Simulation summary

- ScAlSi [Cmcm]: r²SCAN energy of formation -0.61 eV/atom
- K₂NaNi₃O₆ [P2/m]: r2SCAN+U energy of formation -1.21 eV/atom
- LaAuO [Pnma]: r2SCAN+rVV10 energy of formation -2.23 eV/atom
- TaWSe [P4/nmm]: r2SCAN+rVV10 energy of formation -0.34 eV/atom
- LiMn₂O₃ [Cmc2₁]: r²SCAN energy of formation -1.95 eV/atom
- Mn₄Co₂NiPd [P4/mmm]: r²SCAN energy of formation -0.23 eV/atom
- CoMnO₃(OH) [P2₁/m]: r²SCAN energy of formation -1.54 eV/atom
- Na3Al2(PO4)3 [Cc]: HSE06 energy of formation -2.59 eV/atom
- ErSbTe₃ [R3m]: r2SCAN+rVV10 energy of formation -0.86 eV/atom
- NaGe3P3 [Pmc21]: GGA-PBE energy of formation -0.19 eV/atom
- Ca₂YNbO₆ [P2₁]: r2SCANh energy of formation -3.40 eV/atom
- LiCaVO4 [Cc]: r2SCAN+rVV10 energy of formation -2.90 eV/atom
- Th₂C₂Br [C2/m]: GGA-PBE energy of formation -0.74 eV/atom
- La₂Ni₅C₃ [P4/mbm]: r2SCAN+rVV10 energy of formation -0.33 eV/atom
- Cs₂AlClF₄ [I4/mcm]: r²SCAN energy of formation -3.17 eV/atom
- Tl₂FeVS₄ [P4₂22]: HSE06 energy of formation -0.75 eV/atom
- Ba₃La₂Cu₄O₁₁ [I4mm]: r²SCAN energy of formation -2.13 eV/atom
- FePtO₄ [Cmmm]: r²SCAN energy of formation -1.00 eV/atom
- TlBS2 [Cc]: GGA-PBE energy of formation -0.46 eV/atom
- K₂AgVSe₄ [Fddd]: GGA-PBE energy of formation -0.84 eV/atom
- CaMnCl₄ [Fdd2]: r2SCAN+U energy of formation -2.16 eV/atom
- LuRhS₃ [Pnma]: r²SCAN energy of formation -1.37 eV/atom
- CoMoCl₅ [C222₁]: r2SCAN+U+rVV10 energy of formation -1.09 eV/atom
- Na₄Al₃Ti₃O₁₂Cl [P1]: r²SCAN energy of formation -2.87 eV/atom
- SrOs₂As₂ [I4/mmm], no spin: r²SCAN energy of formation -0.41 eV/atom
- CsCoMnF6 [C2/m]: r2SCAN+U energy of formation -2.76 eV/atom
- Ag₅Fe₃In₂S₁₀ [Pmm2]: r²SCAN energy of formation -0.46 eV/atom
- Na₂PtH₂ [I4/mmm], no spin: HSE06 energy of formation -0.36 eV/atom
- Li₂AuTl [Fm3̄m]: GGA-PBE energy of formation -0.39 eV/atom
- Ti2RhSi2 [P4/mbm]: r²SCAN energy of formation -0.93 eV/atom
- LiIrSi [Fdd2]: r²SCAN energy of formation -0.57 eV/atom
- KNaMn₂O₄ [C2/m]: r2SCAN+rVV10 energy of formation -2.05 eV/atom